First-principles data

Task: estimate the HSE result for intermetallic ZrTi6Sn4 [R-3m, #166].
Answer: calculated band gap 0.00 eV